Calculated properties

B$_{2}$AsSb in R3m / revPBE (remark: doubtful: it includes the strain energy of another functional's geometry) / E$_{f}$ 0.3 eV atom⁻¹
lead hafnate in P4mm / SevenNet-l3i5 (machine-learned potential) / E$_{f}$ -2.6 eV atom⁻¹
chalcopyrite AgInSe2 in I-42d / r2SCAN meta-GGA / E$_{f}$ -0.5 eV atom⁻¹ [expt.: formation enthalpy -241.8 kJ/mol]
Ba$_{2}$Cd$_{2}$BiAsF$_{2}$ in P4mm, superlattice period 1 + 1 / PET-MAD-S 1.6 (machine-learned potential) / E$_{f}$ -2.0 eV atom⁻¹
Sc$_{2}$In in P6$_{3}$/mmc / LAK (remark: doubtful: it includes the strain energy of another functional's geometry) / E$_{f}$ -0.4 eV atom⁻¹
PdCuSn$_{2}$ in Pmma / GGA-PBEsol / E$_{f}$ -0.3 eV atom⁻¹
molybdenum disulfide, isolated sheet / PBE+D3(BJ) / E$_{f}$ -0.9 eV atom⁻¹
tin dioxide, isolated sheet / PBE+D3(BJ) / E$_{f}$ -1.5 eV atom⁻¹